Calculated properties

Co<sub>2</sub>PtNiSi<sub>2</sub> [P-4m2, tetragonal] | hybrid DFT (HSE06) | volume 13 Å³ per atom